crystal & case & theory & remark & Gibbs energy of the first transition state relative to the separated reactants (2 Ge-O bonds form, 25 °C) [kJ/mol] \\
\hline
the aqueous cleavage of the Ge-Sn bond of GeF3-SnH3 (a cluster model of GeSn) by water & 3 further explicit waters, in pure water, associative path & ωB97M-V/C-PCM//B3LYP-D4 & this method missed its lab check; in ωB97M-V/SMD it lies below a neighboring minimum, so is no barrier from that side & 28.0 \\